Within LAK on r2SCAN geometries, an O atom (bonded to 1 In and 2 Zn at 1.86 to 2.00 Å) in low-density amorphous structure of InGaZnO₄ at 4.75 grams per cubic centimetre (defect-free, quenched sample 1) (remark: such values missed their lab check; a learned potential made the glass) is found to have a ¹⁷O C_Q of 4.21 MHz.